Computed values

formula & space group & method & mean electron effective mass [m_e] \\
\hline
Pb4S5Zn & I4 & WC & 0.26 \\